{"formula": "Mg8Cu5AuGe2", "sg": "C2/m", "xc": "PET-OMat-S (machine-learned potential)", "ΔE_f [eV atom⁻¹]": -0.16}
{"formula": "NbSnSe4", "sg": "C2/m", "xc": "rev-vdW-DF2", "average DOS within approximately ±0.2 eV of the Fermi level [states/eV per atom]": 0.440}
{"formula": "Ag3Cu", "sg": "P-6m2", "xc": "DFT-PBEsol", "remark": "without LO-TO splitting", "ω_max(Γ) [cm^-1]": 203}
{"formula": "La2Ag3InAl4", "sg": "P-4m2", "case": "point defect Cd_Ag (5-fold site), 1 out of 12", "xc": "DFT-PBEsol", "substitution energy [eV]": 0.24}
{"formula": "Ba2HfSe4", "sg": "P21/m", "case": "Lu substituting for Hf, 1 in 4", "xc": "PET-OMat-S (machine-learned potential)", "substitution energy [eV]": 0.35}
{"formula": "Ru2IrCo2", "sg": "R3m", "case": "Au substituting for Co (next to 6 Co and 6 Ru), 12.5% Au", "xc": "DFT-r2SCAN", "average DOS within approximately ±0.4 eV of the Fermi level [states/eV per atom]": 1.095, "spin polarisation of the electronic states near the Fermi level [%]": -16.06, "M_tot per cell [μB]": 16.79, "maximum atom-resolved spin moment [μB]": 2.015}
{"formula": "body-centered tetragonal Sn", "sg": "I4/mmm", "case": "(101) slab, 10.3 Å thick", "xc": "DFT-PBEsol", "computed band gap [eV]": 0.00, "measured": "bulk Sn (α, Fd-3m): band gap 0.0 eV (300 K)"}
{"formula": "LaPtGa2", "case": "(001) surface slab, thickness t ≈ 9 Å (ordered-cell indices), Al substitution at the outermost Ga sites", "xc": "HISS", "work function φ [eV]": 4.02}
{"formula": "rock-salt SnSe", "sg": "Fm-3m", "case": "Br substituting for Se, 1 in 16", "xc": "DFT-HSE06", "computed ε(lowest unoccupied) − ε(highest occupied) [eV]": 0.000}
{"formula": "Cs2CuBrCl6", "sg": "I4/mmm", "case": "(100) surface, 15.0 Å film", "xc": "SG4", "computed direct band gap [eV]": 0.702}
{"formula": "WAgCu", "case": "(100) surface slab, roughly 11 Å in thickness, outermost Ag sites occupied by Ru", "xc": "DFT-r2SCAN", "work function φ [eV]": 4.65}
{"formula": "Zr2NiAsP", "sg": "P6_3/mmc", "case": "(11-20) slab, 5.7 Å thick", "xc": "DFT-HSE06", "work function φ [eV]": 4.06}
{"formula": "GdAgSi", "sg": "P-62m", "case": "(10-10) slab, 12.1 Å thick", "xc": "HSEsol", "remark": "doubtful: the k-mesh, or the interpolation on it, may be too coarse", "work function φ [eV]": 2.80}
{"formula": "Ga3PAs2", "sg": "C222", "case": "neutral As vacancy (site 1 of 3), 24-atom cell, from the pure elements", "xc": "DFT-HSE06", "remark": "doubtful: it includes the strain energy of another functional's geometry", "formation energy [eV]": 3.59}
{"formula": "β-InSe", "sg": "P6_3/mmc", "case": "point defect Be_Se, 1 out of 16", "xc": "r²SCAN+D3(BJ)-ATM", "remark": "doubtful", "M_tot per cell [μB]": 0.188, "maximum atom-resolved spin moment [μB]": 0.048}
{"formula": "La3AlO", "sg": "Cmcm", "case": "(100) slab, 5.7 Å thick", "xc": "DFT-HSE06", "remark": "doubtful: it includes the strain energy of another functional's geometry", "E_surf [J/m^2]": 0.87}